First-principles data

| Compound | Symmetry | Case | Functional | Remark | Result |
|---|---|---|---|---|---|
| rhombohedral nickel subselenide | R32 | - | MS1 | - | density of states N(E) averaged over approximately E_F ± 0.2 eV 0.419 states/eV per atom |
| ZrTiN (zirconium titanium nitride) | Pmmn | carbon replacing nitrogen (C_N), 1 in 8 | SevenNet-l3i5 (machine-learned potential) | - | substitutional energy 1.93 eV |
| HfTa₂MoC₃ (hafnium tantalum molybdenum carbide) | Cm | - | r²SCAN | - | unit cell dimension a 5.403 Å; cell parameter along the b axis 3.120 Å; lattice parameter c 10.42 Å; crystallographic density D_x 12.91 g/cm^3; mean NN distance 2.198 Å; average distance from Hf to its 6 nearest neighbors 2.275 Å |
| rock-salt potassium hydride | - | - | PBEsol | - | arithmetic mean of the Voigt and Reuss shear moduli 11.41 GPa; Young's modulus E in the Hill approximation 27.44 GPa; elastic constant C11 33.69 GPa; elastic constant C12 6.26 GPa; elastic constant C44 10.08 GPa; ν (Hill average) 0.203 |
| Ni₂Pt₂TiHf₂As₄ | Pm | cobalt replacing nickel (Co_Ni) (9-fold site), 1 in 6 | HSE06 | - | substitutional energy 0.81 eV |
| FrRbMnF5 | Pmmm | Fe substituting for Mn, 1 in 4 | HSE06 | - | substitutional energy 0.33 eV |
| intermetallic FeRhNi₆ | P4/mmm | - | LDA | - | density of states N(E) averaged over approximately E_F ± 0.4 eV 1.436 states/eV per atom; spin polarization around the Fermi energy -36.73 %; max. atomic spin moment m_s 2.739 μ_B |
| intermetallic MgTiIrAl | F4̄3m | thallium replacing aluminum (Tl_Al), 12.5% Tl | r²SCAN | - | calculated widest band gap in the vicinity of the Fermi level 1.046 eV; calculated E_gap (HOMO-LUMO) 1.046 eV |
| fluorite-type cobalt disilicide | Fm3̄m | - | optB86b-vdW | - | density of states N(E) averaged over approximately E_F ± 0.4 eV 0.352 states/eV per atom |
| CaLaSe2 | I41/amd | neutral La-on-Ca antisite, 32-atom cell | LDA | - | density of states N(E) averaged over approximately E_F ± 0.4 eV 0.351 states/eV per atom |
| LuLiSTe(112̄0) slab | P3m1 | 12.2 Å film | HSE06 | - | mean NN distance 2.532 Å; slab thickness between the outermost nuclei 10.98 Å; closest atom–atom distance 2.337 Å |
| intermetallic Hf₃Zr₃CoIn₂ | P6̄2m | - | LDA | doubtful: it includes the strain energy of another functional's geometry | formation energy from the elements -0.26 eV/atom |
| VSnS₄ (vanadium tin sulfide) | P2/c | neutral sulfur-on-tin antisite defect (S_Sn), 24-atom cell, from the pure elements | LDA | doubtful: it includes the strain energy of another functional's geometry | energy of formation 1.82 eV |
| Mg7In | P-6m2 | - | PBEsol | - | compression modulus 39 GPa |
| Sr2Mg2SiGe | P4mm | neutral N interstitial, 24-atom cell, from the pure elements | HSE06 | doubtful: it includes the strain energy of another functional's geometry | energy of formation 0.09 eV |
| stannite-type SnHgCu₂Te₄ | - | bromine replacing tellurium (Br_Te), 1 in 16 | r²SCAN+D3(BJ) | - | substitutional energy -0.09 eV |